| Compound | Symmetry | Case | Functional | Magnetic moment [μ_B/atom] |
|---|---|---|---|---|
| orthorhombic HgMn₂S₃ | Imm2 | FM state | DFT (r2SCAN) | 1.67 |
| orthorhombic Sn₂Fe | Fmmm | - | DFT-PBEsol | 0.00 |